Simulation summary

## amorphous HfO₂ surface with 6.7 F atoms per nm², Mo(CO)6 adsorbed, 1.19 nm² cell
optB88-vdW//r2SCAN+rVV10 results
remark: not checked against measurements; includes a rearrangement of the surface; one patch of a glass that a learned potential made; the slab has a lower form
molecular E_ads, negative for exothermic adsorption: -0.93 eV

## bare C54-phase TiSi₂(001), reaction Si(nPr)(OMe)3 → C6H15O3Si* + H* (by C-H scission; Si(nPr)(OMe)3 = trimethoxy(propyl)silane), 1.57 nm² cell, gas at 10 Pa
transition-state theory on rev-vdW-DF2//r2SCAN+rVV10 results
remark: this method missed its lab check on sticking probabilities; a lower, reacted state exists; the slab has a lower form
log10 of the rate constant of the reverse reaction in s⁻¹ at 250 °C: 11.8
base-10 logarithm of the reactive sticking coefficient, 250 °C: 0.0

## a-SiO₂ in the dried state (surface concentration of free OH: 1.4/nm²) with Si sites that are strained and exposed, reaction Hf(MeCp)2Me(OMe) → Hf(MeCp)2(OMe)* + Me* (opening one of the surface's Si-O bonds; Hf(MeCp)2Me(OMe) = methoxo(methyl)bis(methylcyclopentadienyl)hafnium), 1.45 nm² cell
r2SCAN+rVV10 results
remark: one patch of a glass that a learned potential made; the slab has a lower form
Bader charge on the reacting Si atom in the transition state: 3.30 e
Bader charge on the reacting O atom in the transition state: -1.63 e
Bader charge on the reacting Hf atom in the transition state: 2.29 e
Bader charge on the reacting C atom in the transition state: -0.54 e

## amorphous Si3N4 with 4.3 NH2 and 4.3 NH per nm², reaction N-H* + Hf(NMe2)4 → N-Hf(NMe2)3* + HNMe2 (Hf(NMe2)4 = tetrakis(dimethylamido)hafnium) at a full inhibitor layer of benzoic acid (bound by PhCOOH + NH2* → C7H5O2* + NH3; 4.3 per nm²), less one molecule per cell,, 1.16 nm² cell
r2SCAN+rVV10 results
remark: not checked against measurements; its edge-sharing tetrahedra may be unusually reactive; one patch of a glass that a learned potential made; the slab has a lower form
ΔEr for forming the adsorbed products from the non-interacting reactants: 2.27 eV
E(separated products) − E(separated reactants): 0.76 eV